Simulation summary

formula	symmetry	method	result
MoPd$_2$Au	R$\bar{3}$m	r²SCAN	Mo 4d PDOS per atom integrated over occupied states 5.1; E$_F$-referenced center of mass of the occupied Mo 4d partial DOS -2.72 eV; Pd 4d PDOS per atom integrated over occupied states 9.3; E$_F$-referenced center of mass of the occupied Pd 4d partial DOS -3.09 eV; Au 5d PDOS per atom integrated over occupied states 9.7; E$_F$-referenced center of mass of the occupied Au 5d partial DOS -4.46 eV
Li$_5$NpS$_6$	C2/m	r²SCAN	mean atomic volume 17.8 Å3/atom
BaZn$_2$(PO$_4$)$_2$	R$\bar{3}$	r²SCAN	calculated energy band gap 4.87 eV
AcMgPbI	R-3m	r2SCAN shifted to the HSE06 gap with spin–orbit coupling	long-wavelength refractive index 3.29; optical dielectric constant 10.8; refractive index at 589 nm 4.41; long-wavelength refractive-index anisotropy 0.178; birefringence Δn at 589 nm 0.527; photon energy hν at the 1 per micron onset of direct absorption 1.20 eV